1. a free-standing (110) film of 5 cation layers cut from polar orthorhombic (Pmn21) HfO2, indexed on a 3.4 × 5.1 × 3.8 Å cell, with 4 H2O taken up on each face per 47 Å² cell: one-shot HSE06 on r²SCAN+rVV10 orbitals and geometries (remark: not checked against measurements; sensitive to the arrangement of H; the k-mesh can miss a band edge) ionisation energy I (mean of top and bottom faces) 6.67 eV, electron affinity averaged over both surfaces 0.99 eV, calculated energy gap (counting any surface states) 5.67 eV
2. slab model of the orthorhombic Pca21 Hf0.5Zr0.5O2 (100) surface (free-standing, 6 cation layers), Ps along c, interleaved Hf and Zr atomic layers, double-sided HF adsorption, 2 per side per 26 Å² cell: HSE06 on r²SCAN+rVV10 geometries (remark: not checked against measurements; sensitive to the arrangement of H; the k-mesh can miss a band edge) ionization potential E_vac − E_VBM at the positively polarized surface 8.41 eV, VBM depth below the vacuum level of the negative polar face 8.61 eV, EA (positive polar face) 2.76 eV, electron affinity (negative polarization face) 2.97 eV, calculated energy gap (counting any surface states) 5.64 eV